Calculated properties

Calculations on HfRb$_2$F$_4$Br$_2$ (space group C2/m, #12) with r²SCAN yield a mean separation ⟨d⟩ between rubidium and its 4 closest neighbors of 2.898 Å.